Simulation summary

CaZn2Al2 (I4/mmm) / r2SCAN meta-GGA / elastic shear modulus: 42 GPa / Young's modulus: 105 GPa
KCr2O3 (R-3m) / r2SCAN meta-GGA / mass density: 4.50 g/cm³ / cohesion energy: 4.79 eV atom⁻¹ / total DOS at the Fermi energy: 0.031 per eV per atom